First-principles data

Compound & Symmetry & Case & Functional & Work function [eV] \\
\hline
ScV2 & I4/mmm & (110) surface, 11.2 Å film & DFT-PBEsol & 4.00 \\
Cr2WTa(110) surface & Fm-3m & 8.6 Å film & DFT-HSE06 & 4.88 \\
Ni2CoMoSi5(100) surface & I-4m2 & 7.5 Å film & HISS & 4.54 \\
SnRa2(111) surface & Fm-3m & 19.6 Å film & LDA+SOC & 2.30 \\